Computed values

We ran r2SCAN+rVV10 on a surface Si atom (bonded to Si and 2 Ge, and to F of the adsorbate; 0.5 Å below the adsorbate-free surface's top heavy atom) beside reacted F2 (split into 2 × F (on Si)) on p(2×2) asymmetric-dimer phase of clean Si$_{0.5}$Ge$_{0.5}$(100) (adsorbed at an areal density of 0.82/nm²) (remark: one random arrangement of the alloy; other products may be lower) and found that its silicon–silicon bond length is 2.36 Å, its minimum Si–Ge bond length is 2.40 Å, its max. Si-Ge bond distance is 2.47 Å and its Si–F(ads) bond length is 1.61 Å. We ran DFT-HSE06 on substitutional Si complexed with substitutional Si ($\mathrm{Si_{Ge}}$–$\mathrm{Si_{Ge}}$) in diamond-cubic Ge (charge state 0, D3d symmetry, experimental lattice parameters) and found that its bond length r(Si–Si) in the defect center (64-site supercell, one k point) is 2.372 Å.